DFT results

| Crystal | Space group | Case | Theory | Calculated smallest direct gap [eV] |
|---|---|---|---|---|
| Na4AuIBrCl | P2/m, monoclinic | uniaxially strained by +1.6% along [001] | r2SCAN+rVV10 | 2.735 |
| barium diselenide | I4/mmm, tetragonal | - | HSE06@PBE | 1.963 |
| InGa2P3 | P63mc, hexagonal | - | DFT-LDA | 0.882 |
| sodium hexafluoroniobate(V) | Fm-3m, cubic | - | DFT-LDA | 5.703 |